Task: estimate the DFT-r2SCAN result for a substitutional lanthanum impurity at the strontium site in Na2SrO2 (space group P-3m1) (site fraction 1/6) (remark: doubtful).
Answer: atomic volume change ΔΩ/Ω0 2.855 %

Q: What does r2SCAN+rVV10 give for Pt3SSe2Te3 (space group Cm)?
A: The calculated energy band gap is 0.00 eV.

Task: estimate the SCAN0 result for a neutral vacancy on the arsenic sublattice (site 4 of 4) in InAl5As6 (space group R3) (cell size N_atoms = 24) (remark: doubtful).
Answer: calculated largest Eg near the Fermi energy 0.623 eV and net spin magnetisation per cell 1 μ_B

Q: What does DFT-r2SCAN give for a neutral Sc interstitial in Sc6PtTe2 (space group P31m) (27-atom cell, from the pure elements)?
A: The ΔEf is 3.39 eV.

Q: What does DFT-HSE06 give for a neutral vacancy on the zirconium sublattice (site 2 of 2) in a sheet of HfZr2S3Se3 (cell size N_atoms = 27) (remark: doubtful)?
A: The EA is 4.66 eV.

Q: What does DFT-PBEsol give for the (110) surface of Sc2PdAg (space group P4/mmm) (11.7 Å film)?
A: The surface energy γ is 1.27 J m⁻².

Q: What does DFT-HSE06 give for a MgMnCu2S4(100) slab (space group I-42m) (5.3 Å thick layer) (remark: doubtful: it includes the strain energy of another functional's geometry)?
A: The surface energy γ is 0.86 J m⁻².

Task: estimate the DFT-PBEsol result for a substitutional lithium impurity at the palladium site (site 3 of 4) in TiPd9Al2 (space group P4/mmm) (site fraction 1/36).
Answer: DOS near EF (about ±0.4 eV) 0.560 states/eV per atom

Task: estimate the DFT-HSE06 result for a neutral N vacancy (site 3 of 5) in In6N5As (space group P3m1) (36-atom cell, from the pure elements) (remark: doubtful: it includes the strain energy of another functional's geometry).
Answer: ΔEf 1.91 eV

Task: estimate the DFT-r2SCAN result for K2CdSn (space group Cmcm).
Answer: cell length a 10.93 Å, b-axis lattice constant 8.596 Å and length of lattice vector c 6.442 Å

Q: What does WC give for a scheelite-type calcium molybdate(001) slab (space group I41/a) (11.3 Å thick layer)?
A: The VBM depth below vacuum is 7.37 eV.

Q: What does HSEsol give for the (100) surface of SrPdAuSn2 (space group P4/nmm) (9.3 Å film)?
A: The calculated energy band gap is 0.00 eV.